Simulation summary

Task: estimate the DD-RSH-CAM+SOC result for orthorhombic-II hafnium dioxide.
Answer: calculated band gap 5.85 eV
Measurements on HfO2 (phase not stated) find a band gap of 5.8 eV (approximate).

Task: estimate the DFT-PBEsol result for Ti3Sb in Pm-3n.
Answer: density of states within about 0.2 eV of the Fermi level 1.653 states/eV per atom

Task: estimate the DFT (r2SCAN) result for HfNi$_{2}$Cu$_{3}$ in No. 65.
Answer: lattice constant a 4.713 Å, lattice constant b 8.166 Å, lattice constant c 4.032 Å, density 10.41 g/cm³, mean distance to the nearest neighbour 2.443 Å and mean distance from Hf to its 6 nearest neighbours 2.722 Å

Task: estimate the SevenNet-l3i5 (machine-learned potential) result for Ge9C in R3m.
Answer: volume 21.4 Å³ per atom